DFT results

formula, symmetry, system, theory, remark, result
monoclinic HfO2, P21/c, "P on O's site, in its lowest form at each charge", HSE, not checked against measurements, "relaxation volume (charge +1, Fermi level at the valence band top) 7.1 Å³; relaxation volume (charge +1, Fermi level at the conduction band bottom) 7.2 Å³; slope of the formation energy with tensile biaxial strain in the (001) plane (charge +1, Fermi level at the valence band top) -254 meV/%; slope of the formation energy with tensile strain under uniaxial stress along [100] (charge +1, Fermi level at the valence band top) -44 meV/%"
fragmentation of an isolated Pt(CO)₂(PF₃) molecule into Pt(CO)₂⁻ and PF₃ upon electron attachment, -, -, B2GP-PLYP-D3(BJ)//ωB97X-D3(BJ), not checked against measurements, thermochemical threshold energy at 0 K 0.21 eV
"N dangling bond bonded to two Si and one Al, close to the interface of Si₃N₄ on polar Al₀.₂₅Ga₀.₇₅N faces", -, "1.2 Å into the amorphous Si3N4 from interface 1, the metal face, (0001), of Al0.25Ga0.75N against Si3N4, total charge 0, reaction: N-H + H′2 → N-H′ + HH′", HSE, one path at one site in one model; an end point may not be fully relaxed; the path dips below its end; not checked against measurements, reaction energy (final less initial state) 0.00 eV
a-InZnO (In:Zn = 5:1), -, "O atom (bonded to 2 In and 1 Zn; to 3 In and 1 Zn without the defect; 3.85 Å from the defect) at an O vacancy holding two H (charge 0; as two H on metals; the missing O was bonded to 4 In and 1 Zn; nearest metals Zn at 1.7 Å, In at 2.4 Å, In at 2.6 Å, In at 2.7 Å and In at 2.7 Å)", LAK on r2SCAN geometries, such values missed their lab check; a learned potential made the glass, quadrupole coupling C_Q of ¹⁷O 4.13 MHz
an isolated pair of neutral Li and O atoms, -, "lowest electronic state found, head-on collision, by centre-of-mass energy", scalar-relativistic CCSD(T), not checked against measurements, distance of closest approach (at 1000 eV) 0.1555 Å; distance of closest approach (at 3000 eV) 0.0748 Å
TaB₂, P6/mmm, Hᵢ diffusion, r²SCAN, "not checked against measurements; the real crystal is probably full of vacancies, unlike this ideal one", migration barrier for diffusion in three dimensions (without zero-point energy) 1.17 eV; migration barrier for diffusion in three dimensions (with zero-point energy) 1.16 eV
anatase TiO2 with 1 Sc for Ti and 1 Cl for O in 8 formula units, -, "lowest arrangement found, stress-free, space group P1, the ideal anatase cell's axes a ≤ b", r2SCAN+rVV10, not checked against measurements; functionals give different space groups, lattice constant a 3.807 Å; lattice constant b 3.894 Å; lattice constant c 9.662 Å; volume per formula unit 35.81 Å³; largest deviation of a cell angle from 90° 0.9 degrees
the product complex of the gas-phase reaction WCl5 + Si(NH2)4 → W(NH2)Cl4 + SiCl(NH2)3, -, doublet; second reactant: a molecular model of an amino group; surface modeled: silicon nitride, r2SCAN-D4//ωB97X-D3(BJ), not checked against measurements; strong spin-orbit coupling is left out, enthalpy at 298 K relative to the separated reactants -137.0 kJ/mol
c-Si, -, "oxygen–hydrogen complex (Oᵢ–Hᵢ), charge +1, Cs symmetry, local vibrational mode: the highest of 4, an asymmetric Si-H-Si stretch", r²SCAN, "rough, as the stretch pulls hard on its neighbours", isotope shift of the harmonic wavenumber (D in place of the defect's H) -559.3 cm-1; harmonic H/D wavenumber ratio (D in place of the defect's H) 1.403
bixbyite In2O3, Ia-3, "Si on In's site, S6-symmetric In site, charge +1", HSE, -, on-site force constant of Si (softest direction) 16.6 eV/Å²; on-site force constant of Si (intermediate direction) 19.6 eV/Å²; on-site force constant of Si (stiffest direction) 19.6 eV/Å²
gas-phase reaction Ti(iPr)4 → Ti(iPr)3 + iPr, -, -, a collision-limit estimate on CCSD(T)//PBE0-D3(BJ), not checked against measurements, log10 of an upper bound on the high-pressure rate constant in s⁻¹ (200 °C) -8.0; log10 of an upper bound on the high-pressure rate constant in s⁻¹ (300 °C) -3.1; log10 of an upper bound on the high-pressure rate constant in s⁻¹ (400 °C) 0.3
SiBrI adsorbed on C49 TiSi₂(021) with Si termination (a < c < b setting), -, -, RPBE//rev-vdW-DF2, the same calculation in rev-vdW-DF2 missed its lab check, "formation energy (against HBr(g), SiH4(g), HI(g) and H2(g)) -1.33 eV"
a free-standing (001) film of 6 cation layers cut from polar orthorhombic (Pca21) HfO2, -, "polar axis c, 1×2 cell, with 2 × (OH⁻ added on the positive face and H⁺ added on the negative face), doped with 1 Ta for Hf and 1 N for O per 52 Å² cell, dopants in the outermost cation layer at the polarization's positive face", r2SCAN on r2SCAN+rVV10 geometries, not checked against measurements; includes a lasting rearrangement of the host, solution energy (taking up monoclinic TaON and giving off monoclinic HfO2) -0.763 eV per Ta
hafnon (HfSiO₄), -, "hydrogen–silicon complex (Hᵢ–Si_Hf), charge +1, C1 symmetry, local vibrational mode: the 3rd highest of 3, a bend or wag of H across its bond to O, in a phonon gap", r²SCAN, "its lab check passed, but had no case like this", harmonic wavenumber 736 cm-1
fourth transition state in the aqueous cleavage of the Si-N bond of Si(NHSiH3)2(OH)-NHSiH3 (a cluster model of silicon nitride) by water (helped by H3PO4), -, "3 further explicit waters, etchant at 1 mol/L, associative path; at this point: 2 H transfers", B3LYP-D4/C-PCM, -, Si-N distance (bond to the leaving group) 1.991 Å; magnitude of the imaginary frequency 160 cm-1
amorphous-phase InGaZnO₄, -, "O atom (bonded to 1 In, 2 Ga and 1 Zn at 1.87 to 2.26 Å), defect-free, melt-quenched sample 5", HSE06 on r2SCAN geometries, "such values missed their lab check; a learned potential made the glass; the sign means little, as η is near 1", quadrupole coupling C_Q of ¹⁷O -2.10 MHz